According to r²SCAN+rVV10, Y6CN2 (C2/m, No. 12) (remark: not an altermagnet) has a current spin polarization along the optimal direction of 0.00 %.